## AlLuO3 (P63/mmc)
r2SCAN results
lattice constant a: 3.376 Å
lattice constant c: 11.49 Å
density: 7.319 g/cm³
mean distance to the nearest neighbour: 1.925 Å
lab value: a = 3.614, c = 10.5 Å; AlLuO3 (perovskite, Pnma): density 8.34 g/cm³ (single crystal)

## Pt2PdFe (I4/mmm)
PBEsol results
lattice constant a: 3.850 Å
lattice constant c: 7.645 Å
density: 16.19 g/cm³
mean distance to the nearest neighbour: 2.713 Å

## Ni16V6GeSi6 (Fm-3m)
PBE results
lattice constant a: 11.08 Å

## hexagonal ZnS, [0001] axis strained uniaxially by +0.75%
PBEsol results
lattice constant a: 3.777 Å
lattice constant c: 6.258 Å
density: 4.187 g/cm³
mean distance to the nearest neighbour: 2.322 Å
shortest distance from Zn to its first shell of neighbours: 2.322 Å
longest distance from Zn to its first shell of neighbours: 2.330 Å
lab value: unstrained ZnS (wurtzite 2H, P63mc): density 4.09 g/cm³ (X-ray density); unstrained ZnS (wurtzite, P63mc): a = 3.82, c = 6.238 Å

## HfCo2Si2 (I4/mmm), at a pressure of 12 GPa
PBE results
lattice constant a: 3.664 Å
lattice constant c: 9.478 Å
density: 9.202 g/cm³
mean distance to the nearest neighbour: 2.332 Å
shortest distance from Hf to its first shell of neighbours: 2.830 Å
longest distance from Hf to its first shell of neighbours: 2.995 Å

## Mo6C5 (C2/m), [100] axis strained uniaxially by +3%
PBEsol results
lattice constant a: 5.464 Å
lattice constant b: 9.168 Å
lattice constant c: 5.234 Å
density: 8.570 g/cm³
mean distance to the nearest neighbour: 2.065 Å
shortest distance from C to its first shell of neighbours: 1.996 Å

## Ti2PbBaO6 (I4mm), under biaxial strain of -0.8% in the (001) plane
PBEsol results
lattice constant a: 5.509 Å
lattice constant c: 8.373 Å
density: 7.009 g/cm³
mean distance to the nearest neighbour: 2.032 Å
shortest distance from Ba to its first shell of neighbours: 2.749 Å
longest distance from Ba to its first shell of neighbours: 2.978 Å

## Ni2CoY2P5 (Ibam)
PBE results
lattice constant a: 9.097 Å
lattice constant b: 10.76 Å
lattice constant c: 6.065 Å

## Sn2PbBaO6 (Amm2)
PBEsol results
lattice constant a: 8.199 Å
lattice constant b: 5.798 Å
lattice constant c: 5.835 Å
density: 8.117 g/cm³
mean distance to the nearest neighbour: 2.160 Å
shortest distance from O to its first shell of neighbours: 2.038 Å

## In2GeSiO7 (Cm), under biaxial strain of +1.6% in the (001) plane
PBEsol results
lattice constant a: 6.706 Å
lattice constant b: 8.910 Å
lattice constant c: 4.784 Å
density: 5.272 g/cm³
mean distance to the nearest neighbour: 1.767 Å
shortest distance from O to its first shell of neighbours: 1.618 Å

## W2SSe3 (P3m1), under biaxial strain of -3.6% in the (0001) plane
rev-vdW-DF2 results
lattice constant a: 3.150 Å
lattice constant c: 13.13 Å
density: 9.365 g/cm³
mean distance to the nearest neighbour: 2.484 Å
shortest distance from W to its first shell of neighbours: 2.406 Å
longest distance from W to its first shell of neighbours: 2.528 Å

## Zr5CN4 (R-3m)
PBE results
lattice constant a: 3.271 Å
lattice constant c: 39.95 Å
density: 7.055 g/cm³
mean distance to the nearest neighbour: 2.300 Å

## NiAl3 (C2/m)
PBEsol results
lattice constant a: 8.859 Å
lattice constant b: 2.797 Å
lattice constant c: 4.600 Å
density: 4.164 g/cm³
mean distance to the nearest neighbour: 2.564 Å
β of the conventional cell: 102.2 °
lab value: NiAl3 (Pnma): density 4 g/cm³

## TaBiBa2O6 (I4/m), [001] axis strained uniaxially by +2.4%
LDA results
lattice constant a: 5.887 Å
lattice constant c: 8.790 Å
density: 8.292 g/cm³
mean distance to the nearest neighbour: 2.162 Å
longest distance from Ba to its first shell of neighbours: 2.949 Å
mean transverse strain: -0.702 %

## Nb2Ta2HfN5 (I4mm), under biaxial strain of -0.8% in the (001) plane
PBEsol results
lattice constant a: 3.072 Å
lattice constant c: 22.40 Å
density: 12.51 g/cm³
mean distance to the nearest neighbour: 2.173 Å
shortest distance from Nb to its first shell of neighbours: 2.179 Å
longest distance from Nb to its first shell of neighbours: 2.387 Å

## Cd4Cr2O7 (P63/mmc)
PBE+U results
lattice constant a: 3.433 Å
lattice constant c: 36.59 Å